{"formula": "ferroelectric lithium niobate", "case": "K in an interstitial position", "xc": "DFT-HSE06", "remark": "a lower state may be missing; the guest may have taken a host atom's site; this method missed its lab check on levels", "zero-phonon line for hole capture in charge state 0 [eV]": 4.37, "E_rel (h⁺ capture at q = 0) [eV]": 0.48, "average phonon energy ⟨ħω⟩ for hole trapping at a defect of charge 0 [meV]": 50, "lower limit on the Huang–Rhys factor for hole capture by a center of charge 0": 9.8, "classical activation energy for non-radiative capture of a hole by the defect with charge 0 [eV]": 7.78, "PL peak position for radiative hole capture by the 0 charge state [eV]": 3.88}
{"formula": "rhombohedral barium titanate", "case": "Au-for-Ti substitution", "xc": "DD-RSH-CAM", "zero-phonon line energy E_ZPL for capture of an electron by the defect with charge -1 [eV]": 2.70, "lattice relaxation energy for electron capture by the -1 charge state [eV]": 1.75, "average phonon energy ⟨ħω⟩ for electron trapping at a defect of charge -1 [meV]": 74, "lower-bound Huang-Rhys factor for capture of an electron by the defect with charge -1": 23.6, "classical barrier for nonradiative electron capture in the -1 charge state [eV]": 0.13, "PL peak position for radiative electron capture by the -1 charge state [eV]": 0.95}
{"formula": "luzonite Ga3AlAs4", "sg": "P-43m", "case": "Pt on Al's site, an ordered alloy", "xc": "r2SCAN with HSE06 band edges", "remark": "a lower state may be missing", "zero-phonon line for hole capture in charge state -1 [eV]": 0.85}
{"formula": "tetragonal germanium dioxide", "case": "La-for-Ge substitution", "xc": "DFT-HSE06", "remark": "not checked against measurements", "zero-phonon line energy E_ZPL for capture of an electron by the defect with charge 0 [eV]": 3.01, "lattice relaxation energy for electron capture by the 0 charge state [eV]": 1.45, "average phonon energy ⟨ħω⟩ for electron trapping at a defect of charge 0 [meV]": 71, "lower-bound Huang-Rhys factor for capture of an electron by the defect with charge 0": 20.4, "classical barrier for nonradiative electron capture in the 0 charge state [eV]": 0.42, "PL peak position for radiative electron capture by the 0 charge state [eV]": 1.56}